Simulation summary

| formula | space group | system | functional | remark | result |
|---|---|---|---|---|---|
| β-B₄O₇Sn | - | O vacancy (V(O)), site 4b at 0.14 0.73 0.77, in the growth that favours it most | r2SCAN with HSE06 band edges | further charges may be stable | formation energy E_f of the defect with charge +2 for a Fermi level at the top of the valence band -1.48 eV; formation energy E_f of the defect with charge +1 for a Fermi level at the top of the valence band 1.33 eV; formation energy E_f of the defect with charge 0 for a Fermi level at the top of the valence band 3.08 eV |
| BaSm2PtO5 | P4/mbm | (100) surface, ending in Sm over 2 O | r2SCAN | The ionisation energy lies outside the usual range, so it may be wrong | surface energy 1.8 J/m^2 |
| Y3MnAlS7 | P63 | (10-10) surface, ending in half a plane of Mn over S | r2SCAN | - | Δz of surface Mn (positive away from the slab center) -0.33 Å |
| Pb3ZrTi2O9 | Cm | interstitial H, in the growth that favours it most | r2SCAN with HSE06 band edges | - | energy of defect formation with the Fermi level at the gap centre 0.63 eV |
| AlO₆SbSn | P3̄1c, no. 163 | Si incorporated on the Al sublattice (Si(Al)) | r2SCAN with HSE06 band edges | further charges may be stable | donor level (+/0) above Ev 3.53 eV; donor level (+/0) below Ec 0.03 eV |
| ordered W₀.₅Mo₀.₅S₂ | P6̄m2, no. 187 | antisite S on the Mo sublattice (S(Mo)) | r2SCAN+rVV10 with HSE06 band edges | further charges may be stable | acceptor level (0/-) above Ev 0.74 eV; acceptor level (0/-) below Ec 0.63 eV |
| KLaS₂ | R3̄m, no. 166 | K interstitial (Kᵢ) | r2SCAN+rVV10 with HSE06 band edges | - | donor level (+/0) above Ev 3.42 eV; donor level (+/0) below Ec 0.07 eV |
| GeOSr₃ | Pnma, no. 62 | Li incorporated on the Sr sublattice (Li(Sr)), site 8d at 0.22 0.03 0.72 | DD-RSH-CAM | - | acceptor level (0/-) above Ev 0.00 eV; acceptor level (0/-) below Ec 0.66 eV |
| zircon-type HfO₄Si | - | vacancy-vacancy pair (V(O)–V(Si)) | HSE06 | the host may rearrange around v_O–v_Si(-4); v_O–v_Si(-4) may not be converged; v_O–v_Si can rearrange into a lower defect; v_Si(-4) may not be converged; v_Si can rearrange into a lower defect | binding energy of the complex for (V(O)–V(Si)) (q = -4) formed from V(O) (q = 0) + V(Si) (q = -4) (positive means attraction) -0.43 eV |
| 4H-CSi | - | O-S pair (O(C)–S(C)) | r2SCAN | O_C–S_C(+4) may not be converged | metastable transition level (4+/3+) above Ev 0.62 eV |
| cubic O₃Sc₂ | - | Si-Zr pair (Si(Sc)–Zr(Sc)) | PBE0 | - | binding energy of the complex for (Si(Sc)–Zr(Sc)) (q = +2) formed from Si(Sc) (q = +1) + Zr(Sc) (q = +1) (positive means attraction) -0.20 eV; binding energy of the complex for (Si(Sc)–Zr(Sc)) (q = +1) formed from Si(Sc) (q = +1) + Zr(Sc) (q = 0) (positive means attraction) 0.28 eV; binding energy of the complex for (Si(Sc)–Zr(Sc)) (q = 0) formed from Si(Sc) (q = -1) + Zr(Sc) (q = +1) (positive means attraction) 0.44 eV; binding energy of the complex for (Si(Sc)–Zr(Sc)) (q = -1) formed from Si(Sc) (q = -1) + Zr(Sc) (q = 0) (positive means attraction) 0.34 eV; binding energy of the complex for (Si(Sc)–Zr(Sc)) (q = -2) formed from Si(Sc) (q = -1) + Zr(Sc) (q = -1) (positive means attraction) 0.10 eV |
| Ag₂BeS₄Si | I4̄, no. 82 | N incorporated on the S sublattice (N(S)) | HSE06 | further charges may be stable | acceptor level (0/-) above Ev 0.43 eV; acceptor level (0/-) below Ec 2.95 eV |
| MgGeI4 | C2/m | - | r2SCAN+rVV10 | - | mean atomic volume 35 Å³ per atom |
| gamma-CoO₆V₂ | - | (100) surface, top layer 2 O, then O, 2 V and 2 O | r2SCAN+U | - | calculated surface band gap 1.78 eV |
| HfN₅Sc₅ | C2/m, no. 12 | - | r2SCAN | - | mean atomic volume 13 Å³ per atom |
| chalcopyrite CuInS₂ | I4̄2d, no. 122 | Cu interstitial (Cuᵢ) | HSE06 | - | donor level (+/0) above Ev 1.18 eV; donor level (+/0) below Ec 0.01 eV |
| low clinoenstatite MgO₃Si | - | F incorporated on the O sublattice (F(O)), site 4e at 0.39 0.22 0.51 | r2SCAN with HSE06 band edges | - | transition level (+/-) above Ev 4.69 eV; transition level (+/-) below Ec 2.03 eV |
| CdGeTe₄Tl₂ | I4̄2m, no. 121 | (100) surface, top layer 2 Te, then Tl₂CdGe, from the bulk band edges | r2SCAN+rVV10 | - | IP 5.3 eV |
| GeSSe | P2₁/c, no. 14 | F incorporated on the Se sublattice (F(Se)), in the growth that favours it most | r2SCAN+rVV10 with HSE06 band edges | - | energy of defect formation with the Fermi level at the gap centre 1.23 eV |
| AsLaSeSr | R3m, no. 160 | F incorporated on the Se sublattice (F(Se)), in the growth that favours it most | r2SCAN+rVV10 with HSE06 band edges | - | formation energy E_f of the defect with charge +1 for a Fermi level at the top of the valence band -0.53 eV; formation energy E_f of the defect with charge 0 for a Fermi level at the top of the valence band 0.82 eV |
| GaP₁₋ₓAsₓ (x = 0.625) | P6₃mc, no. 186 | random solid solution | r2SCAN | - | average Ga–P bond length 2.38 Å; average Ga–As bond length 2.44 Å |
| F₆Li₂Zr | P3̄1m, no. 162 | (101̄0) surface, top layer LiF₂, then ZrF₂ | r2SCAN | - | Δz of surface F (positive away from the slab center) 0.01 Å; Δz of surface Li (positive away from the slab center) -0.16 Å |
| pyrite-type PtP2 | Pa-3 | S on P's site | r2SCAN with HSE06 band edges | further charges may be stable | unpaired-spin count for q = +1 0.00; unpaired-spin count for q = 0 1 |
| Cu2NiF5 | Cmcm | (001) surface, ending in Cu over F | r2SCAN | - | azimuthally averaged tensile surface stress 0.4 N/m |